{"compound": "YSc3In2N6", "space_group": "Amm2", "system": "-3.6% biaxial strain in the (001) plane", "method": "PBEsol", "cell volume per atom [A^3/atom]": 11.8}